Computed values

When antimony incorporated on the germanium sublattice (SbGe) in Pt₂Ge (I4/mmm, #139) (1 in 8) is calculated with LDA, the DOS within ~0.4 eV of E_F is 0.283 states/eV per atom.

We ran r²SCAN on the (001) Sc₃Si surface (Pnma, #62) (8.4 Å film) and found that its electron work function is 3.0 eV.

We ran r²SCAN on manganese incorporated on the rhodium sublattice (MnRh) in RhInF₆ (R-3, #148) (1 in 4) and found that its highest spin moment of any atom is 3.784 Bohr magnetons.

When the (100) ZnCdMgS₃ surface (Imm2, #44) (7.9 Å film) is calculated with TASK, the electron affinity (EA) is 2.6 eV.

When the (100) Al₂Ag₂Ba surface (P4/nmm, #129) (6.9 Å film) is calculated with PBEsol, the DOS within ~0.2 eV of E_F is 0.710 states/eV per atom.

We ran r²SCAN on Ag₄CuPt (C2/m, #12) and found that its ρ_calc is 11.95 g/cc, its mean nearest-neighbour (NN) spacing is 2.769 Å, its lattice parameter a is 9.421 Å, its b-axis lattice constant is 2.843 Å, its unit cell dimension c is 7.863 Å and its cell angle beta (conventional cell) is 114.4 degrees.

When the (11-20) ordered Ba₀.₅Ca₀.₅As surface (P-6m2, #187) (14.2 Å film) is calculated with HSE06, the computed energy band gap is 0.2 eV.

When oxygen incorporated on the fluorine sublattice (OF) (next to 2 Ni and 1 Zn) in ZnNi₂SrF₈ (Cmmm, #65) (1 in 32) is calculated with PBEsol, the ΔE_sub is 2.0 eV.